Cs₂LuInBr₆ (P2₁/c) | r2SCAN+rVV10 | net moment 0.00 μB per atom
TiNb2Os3 (P4/mmm) | r²SCAN | volume 15.5 Å³ per atom
NaSnAs (P6₃mc) | r2SCAN+rVV10 | net moment 0.00 μB per atom
Li2BaNiO4 (I-42m) | r2SCAN+U | density 4.44 g/cm³ | energy above competing phases 190 meV/atom
Cs₂Fe₂O₃Cl₂ (R32) | PBE | volume 28.7 Å³ per atom
vacancy-ordered double perovskite K₂SnBr₆ (Fm3̄m) | vdW-DF3-opt2 | volume 32.0 Å³ per atom
CsV₂F₆ (Imma) | PBE+U | largest atomic moment 2.13 μB | magnetisation 0.38 T | size of the spin polarisation at Fermi level 100 % | lead of parallel spins over the best other order 9 meV per magnetic atom
CsMgBi (P4/nmm) | r2SCAN+rVV10 | net moment 0.00 μB per atom
Zr4Ag3 (I4/mmm) | r²SCAN | energy of formation -0.10 eV per atom
RbLa₂I₄Br (I4/mcm) | HSE06+D3 | net moment 0.00 μB per atom
HfMoO₅ (P2₁/c) | r²SCAN | volume 12.4 Å³ per atom
Eu2BiO2 (I4/mmm) | r²SCAN | shear modulus 24 GPa | Young's modulus 60 GPa